DFT results

PbTiO₃ (perovskite), P1 phase, (110) film, biaxial strain of +2%, a ≤ b in pseudocubic notation / PBEsol on r2SCAN+rVV10 geometries (remark: not checked against measurements) / mean Born effective charge of Pb along a: 3.70 e / mean Born effective charge of Pb along b: 3.47 e / mean Born effective charge of Pb along c: 3.70 e / mean Born effective charge of Ti along a: 6.11 e / mean Born effective charge of Ti along b: 5.30 e / mean Born effective charge of Ti along c: 5.43 e